| Formula | Space group | Case | Theory | Remark | Substitutional energy [eV] |
|---|---|---|---|---|---|
| Mo₇Pt₃W₂ | Pm, No. 6 | Ta-on-W substitution (TaW) (site 2 of 2), 1/4 substitution | DFT (PBEsol) | - | -0.43 |
| Ca₂CuGa₄Pt₃ | P-4m2, No. 115 | Sc-on-Ca substitution (ScCa), 1/8 substitution | GAM | doubtful: it includes the strain energy of another functional's geometry | 0.23 |
| L12 Fe₃Pt | - | Cr-on-Fe substitution (CrFe), 1/24 substitution | DFT (r2SCAN) | doubtful: the cells may differ in a second way, such as a distortion that only some of them made, so their differences needn't come from the stated change | 0.73 |
| AlC₂Ta₂Zr₃ | P3m1, No. 156 | Cd-on-Al substitution (CdAl), 1/4 substitution | hybrid DFT (HSE06) | - | 1.05 |
| TlPO4 | Cmcm | Cd substituting for Tl, 1 in 6 | SevenNet-l3i5 (machine-learned potential) | - | -0.26 |
| ordered GaP₀.₁₂₅As₀.₈₇₅ | R3, No. 146 | Si-on-Ga substitution (SiGa) (site 2 of 4), 1/16 substitution | r2SCAN+D3(BJ)-ATM | - | 1.27 |
| Cl₆InTiTl₂ | R-3, No. 148 | Pt-on-Ti substitution (PtTi), 1/4 substitution | r2SCAN+rVV10 | doubtful: the reference from which the result counts may be unsound | 4.78 |
| AlGaTi | I4₁/amd, No. 141 | Zr-on-Ti substitution (ZrTi), 1/8 substitution | DFT (PBEsol) | - | -0.15 |
| ordered In₀.₅Ga₀.₅Se | R3m, No. 160 | Al-on-Ga substitution (AlGa) (site 1 of 2), 1/8 substitution | PBEsol+D3(BJ) | doubtful: it includes the strain energy of another functional's geometry | -0.20 |
| Ge₇Ta₁₀ | P-31m, No. 162 | Sn-on-Ge substitution (SnGe) (6-fold site), 1/14 substitution | r2SCAN+SOC | - | 2.48 |
| Ag₂MgS₄Si | I-42m, No. 121 | Ga-on-Si substitution (GaSi), 1/4 substitution | MACE-MPA-0 (machine-learned potential) | - | 0.24 |
| As₃Ca₂Cu₄Ge | C222, No. 21 | P-on-As substitution (PAs) (4-fold site), 1/9 substitution | DFT (PBEsol) | - | -0.10 |
| ordered CoGa₀.₇₅Al₀.₂₅ | P4/mmm, No. 123 | Cu-on-Co substitution (CuCo) (next to 4 Al and 4 Ga), 1/16 substitution | DFT (PBEsol) | - | 0.90 |
| Ag₇Al₃ | Pm, No. 6 | Au-on-Ag substitution (AuAg) (site 3 of 7), 1/28 substitution | PET-OMat-S (machine-learned potential) | - | -0.30 |
| Br₆FeZr | C2/m, No. 12 | Cr-on-Fe substitution (CrFe), 1/4 substitution | rVV10 | - | -0.56 |
| Cu2WO5 | C2/m | S substituting for O (4-fold site), 1 in 20 | DFT (PBEsol) | doubtful | 1.05 |
| Al₂Y₃Zn₉ | C2/m, No. 12 | Cd-on-Al substitution (CdAl), 1/4 substitution | r2SCAN+SOC | doubtful: it includes the strain energy of another functional's geometry | 0.39 |
| Al₂Ga₅InN₈ | C222, No. 21 | O-on-N substitution (ON) (next to 1 Al, 2 Ga and 1 In), 1/16 substitution | OFR2 | doubtful: it includes the strain energy of another functional's geometry | -0.89 |
| orthorhombic perovskite AlO₃Sc | - | Er-on-Sc substitution (ErSc), 1/8 substitution | PET-OMat-S (machine-learned potential) | - | -0.26 |
| MoSe₈Ta₂W | P1, No. 1 | As-on-Se substitution (AsSe) (site 7 of 8), 1/16 substitution | hybrid DFT (HSE06) | doubtful: it includes the strain energy of another functional's geometry | 1.66 |
| Te₄Ti₅ | I4/m, No. 87 | Hf-on-Ti substitution (HfTi) (7-fold site), 1/15 substitution | TPSS | doubtful: it includes the strain energy of another functional's geometry | 0.18 |
| Zr2TiSnS8 | P2/m | As substituting for S (site 2 of 4), 1 in 16 | PET-OMAD-S (machine-learned potential) | doubtful: it includes the strain energy of another functional's geometry | 2.60 |
| In₂O₇Si₂ | Fd-3m, No. 227 | Sb-on-Si substitution (SbSi), 1/8 substitution | r2SCAN+D3(BJ)-ATM | - | 5.99 |
| ordered Sn₀.₁₂₅Ge₀.₇₅Si₀.₁₂₅ | I-4, No. 82 | As-on-Ge substitution (AsGe) (site 2 of 3), 1/24 substitution | SevenNet-l3i5 (machine-learned potential) | - | 0.18 |